Calculated properties

At the r2SCAN meta-GGA level, the (100) surface of ZrIrCu (Cmcm) (4.2 Å film) shows a workfunction of 4.65 eV. According to TASK, the (010) surface of Sc₃TeSe (P2₁/m) (film 3.9 angstroms in thickness) has a workfunction of 2.53 eV. At the GGA-PBEsol level, the (10-10) surface of Zr₂NiZn₃ (P6₃/mmc) (film 4.4 angstroms in thickness) shows a workfunction of 3.62 eV. At the r2SCAN meta-GGA level, the (110) surface of SrPtAs (I4₁md) (film 13.6 angstroms in thickness) shows a workfunction of 3.55 eV. According to DFT-LDA, a (110)-oriented slab of MnCo₂Al (ca. 10 Å thick) has a workfunction of 4.84 eV. According to vdW-DF-cx, the (11-20) surface of Au2SnSb (R3m) (4.1 Å film) has a workfunction of 4.56 eV. At the v2-sregTM level, the (101) surface of Mg₂Pt₄Pd₂B (I4/mmm) (film 18.6 angstroms in thickness) shows a workfunction of 4.97 eV. According to r2SCAN meta-GGA, the (11-20) surface of MgTi₂C (R3m) (film 4.6 angstroms in thickness) has a workfunction of 3.32 eV. At the HSE06+D3(BJ) level, an ultrathin sheet of HfTi₂VSe₈ (P2/m) (1L nanosheet) (remark: doubtful) shows a workfunction of 5.79 eV. According to r2SCAN meta-GGA, a (010)-oriented slab of IrCo (thickness ≈ 8 Å, indexed as {0001} in the underlying hexagonal cell, Ni substituted for the outermost Co) (remark: doubtful) has a workfunction of 5.25 eV. At the r2SCAN meta-GGA level, Si incorporated on the Ge sublattice (Si_Ge) in a sheet of TaGeTe₄ (sublattice concentration 1/6) (remark: doubtful: the cells may differ in a second way, such as a distortion that only some of them made, so their differences needn't come from the stated change) shows a workfunction of 4.48 eV. At the r2SCAN+rVV10 level, the (100) surface of MgInAl (P4/nmm) (film 7.7 angstroms in thickness) shows a workfunction of 3.89 eV. At the r2SCAN+D3(BJ) level, the (010) surface of Sr₂CaAu (Pnma) (film 10.3 angstroms in thickness) shows a workfunction of 2.57 eV. At the GGA-PBEsol level, the (001) surface of BaCa2Sn (Cmcm) (9.0 Å film) shows a workfunction of 2.45 eV. According to GGA-PBEsol, the (10-10) surface of Y₃CuAl₅ (P-62m) (film 6.0 angstroms in thickness) has a workfunction of 3.39 eV. According to MS1, the (001) surface of AgCu₄ (C2/m) (film 8.2 angstroms in thickness) has a workfunction of 4.28 eV. According to r2SCAN+rVV10+SOC, a sheet of TaMoSe4 (Pmma) (3 layers) has a workfunction of 5.64 eV. According to r2SCAN+SOC, the (010) surface of SrCaAuAl (Amm2) (film 8.7 angstroms in thickness) has a workfunction of 2.88 eV. At the HSE06 hybrid DFT level, the (100) surface of HfTi₂O (Cmmm) (film 9.2 angstroms in thickness) shows a workfunction of 4.05 eV. According to GGA-PBEsol, the (001) surface of MgNi₄As₂ (P4₂/mnm) (film 5.5 angstroms in thickness) has a workfunction of 4.54 eV. According to DFT-LDA, the (11-20) surface of KTiS2 (R3m) (3.5 Å film) has a workfunction of 3.18 eV. According to GGA-PBEsol, the (100) surface of IrNi (I41/amd) (5.4 Å film) has a workfunction of 5.45 eV. According to r2SCAN+D3(BJ)-ATM, the (010) surface of La3GaO (C2/m) (8.7 Å film) has a workfunction of 2.61 eV. At the DFT-LDA level, the (110) surface of Ta₂Ir₂AlSb (I-42d) (film 6.4 angstroms in thickness) shows a workfunction of 4.62 eV.